Simulation summary

Task: estimate the HSE06 on r²SCAN geometries result for a single W impurity atom in fluorosilicate glass (FSG) (SiOF) with 7% F (charge 0, mean over cells' lowest sites) (remark: not checked against measurements; the glass is a bond-switching model).
Answer: solution energy relative to a free tungsten atom -1.40 eV

Task: estimate the one-shot HSE06 on r²SCAN+rVV10 orbitals and geometries result for a free-standing (001) film of 6 cation layers cut from monoclinic (P21/c) ZrO2 (2×1 cell, bare, doped with 2 Dy for Zr and 1 O vacancy per 54 Å² cell, dopants in the second cation layer) (remark: not checked against measurements; includes a lasting rearrangement of the host; the k-mesh can miss a band edge; 4f levels left out).
Answer: ionization energy of the surface near the dopants 8.29 eV, ionization potential on the side away from the dopants 8.86 eV, χ (dopant-side surface) 2.89 eV, E_vac − E_CBM at the far surface 3.46 eV and calculated bandgap (counting any surface states) 5.40 eV

Q: What does r²SCAN ΔSCF on HSE06 geometries give for a Hf atom (bonded to 6 O at 1.95 to 2.75 Å; 0.3 Å into the amorphous SiO2 from the SiO2/HfO2 interface nearest the channel's upper face) in a stack of La-doped HfO2/SiO2/Si(001) (remark: atoms' shifts narrowly missed their lab check; one small model of the interface; a final state kept from drawing electrons into an empty level; the frozen core made Hf's shifts 21% too large in test molecules; includes this model's interface dipole)?
A: The Hf 4f core-electron binding energy shift (ΔCEBE), with the a-HfO2 interior average set to zero is 0.41 eV.

Task: estimate the HSE06 hybrid DFT result for an O vacancy with added H near the interface of SiO2 on 4H-SiC(11-20) (0.6 Å into the amorphous SiO2 from interface 1) (remark: one site in one model; the passivant doesn't stay bonded at the defect; involves a charge that breaks a bond of the interface's own; not checked against measurements).
Answer: binding energy (positive if bound) relative to interstitial H 2.1 Å into the amorphous SiO2 (Fermi level at mid-gap of 4H-SiC) -0.19 eV and binding energy (positive if bound) relative to interstitial H 2.1 Å into the amorphous SiO2 (Fermi level at the CBM of 4H-SiC) 0.02 eV

Task: estimate the ωB97M-V/SMD//B3LYP-D4 with 12 explicit outer waters result for aqueous-phase [Cr(C2O4)(OH)(H2O)3] (octahedral, quartet, ligand bound by 2 carboxyl O; ligand, in any protonation state: oxalate).
Answer: intrinsic atomic orbital charge summed over the explicit outer waters 0.14 e

Task: estimate the DD-r²SCAN result for substitutional Pt next to the C interstitial in Si (net spin 1 μB at charge +1 and 0 μB at charge 0, in a metastable form at charge +1) (remark: the same atoms are lower as another defect; the spin is unsure; such values missed their lab check).
Answer: energy released on relaxing charge state +1 from the equilibrium geometry of charge state 0 to its own 0.09 eV, Huang–Rhys factor in charge state +1, starting from the geometry of charge state 0 4.6, effective harmonic phonon energy of the q = +1 potential energy curve in the +1/0 configuration coordinate diagram 20 meV, energy released on relaxing charge state 0 from the equilibrium geometry of charge state +1 to its own 0.09 eV, Huang–Rhys factor in charge state 0, starting from the geometry of charge state +1 4.5 and effective harmonic phonon energy of the q = 0 potential energy curve in the +1/0 configuration coordinate diagram 21 meV

Task: estimate the r2SCAN meta-GGA result for an O atom (bonded to 3 Ga; 3.98 Å from the defect) at interstitial H (charge -1; as H on metal; nearest metals Ga at 1.5 Å, Ga at 1.7 Å, Ga at 2.9 Å, In at 3.0 Å and In at 3.3 Å) in amorphous oxide of In and Ga in the atomic ratio 1:1 (remark: not checked against measurements; a learned potential made the glass; usually not the lowest form at this charge; without the cell's charged background, about 0.2 eV higher per unit of positive charge; with the core hole its sign may differ).
Answer: O 1s binding energy shift in the initial-state approximation, relative to the O mean in the pristine film 0.29 eV and initial-state oxygen 1s core-electron binding energy minus that of the same atom without the defect -0.15 eV

Task: estimate the r2SCAN meta-GGA result for a single Si vacancy in the near-interface region of Si4O5N2 on (001)-oriented Si (1.0 Å into the Si from interface 1, at a site bonded to 1 O + 3 Si) (remark: one site in one model; a nearby site is lower; a lower state of another sort isn't counted; not converged with the cell's size; the same calculation in HSE06 missed its lab check).
Answer: effective U for charge state -1 0.12 eV

Q: What does HISS + transition-state theory with a kT/h prefactor give for oxygen vacancy (V_O) close to the interface between amorphous HfO2 and amorphous SiO2 (model 2) (1.2 Å into the amorphous SiO2 from interface 1, total charge 0, reaction: Si-Si + H2O → Si-OH + H-Si) (remark: one path at one site in one model; not checked against measurements)?
A: The log10(kf/s⁻¹) with zero-point energy correction at 125 °C is -13.6, the log10(kf/s⁻¹) with zero-point energy correction at 400 °C is -2.5, the decadic logarithm of the ZPVE-corrected rate constant of the reverse reaction in s⁻¹ at 125 °C is -18.0 and the decadic logarithm of the ZPVE-corrected rate constant of the reverse reaction in s⁻¹ at 400 °C is -5.2.

Task: estimate the r²SCAN+rVV10 result for a neutral As atom on N's site in clean InN(0001)-(2×2) with In adatoms (1.30 nm² cell) (remark: this method missed its lab check).
Answer: total-energy difference E_2nd layer − E_6th layer -1.01 eV

Q: What does r2SCAN meta-GGA give for an In atom (neighbours O at 2.09, 2.11, 2.20, 2.20 and 2.27 Å; nearest metal Ga at 2.97 Å; 6.0 Å from the defect) at an O vacancy holding one H (charge 0; as H on metal; the missing O was bonded to 2 In, 1 Ga and 1 Zn; nearest metals In at 2.1 Å, Zn at 2.2 Å, In at 2.3 Å, Ga at 3.2 Å and Ga at 3.4 Å) in amorphous InGaZnO4 (cooled at 270 K/ps) (remark: not checked against measurements; a learned potential made the glass; it may ionize in a larger cell; this method's Ga and In couplings were 30 to 70% too small in two measured radicals; the isotropic part lacks core polarization; this form is never the stable one in HSE06)?
A: The isotropic part of the ¹¹⁵In hyperfine tensor is 189 MHz, the ¹¹⁵In HFCC (smallest-magnitude principal component) is 188 MHz, the principal ¹¹⁵In hyperfine coupling constant of intermediate magnitude is 188 MHz and the largest-magnitude principal value of the ¹¹⁵In hyperfine tensor is 191 MHz.

Task: estimate the HSE06 on r²SCAN geometries result for an O atom (bonded to 1 In, 1 Ga and 2 Zn; 3.16 Å from the defect) at an O vacancy holding one H (charge -1; as H on metal; the missing O was bonded to 2 In and 2 Zn; nearest metals Zn at 1.7 Å, Zn at 2.0 Å, In at 2.3 Å, In at 2.4 Å and Ga at 3.5 Å) in amorphous In-Ga-Zn oxide (In:Ga:Zn = 5:1:3) (remark: such values missed their lab check; a learned potential made the glass; it may ionize in a larger cell; metals trap two of the electrons, and in HSE06 such forms are almost never as stable as charge +1).
Answer: ¹⁷O quadrupole coupling C_Q (eQV_zz/h) -3.67 MHz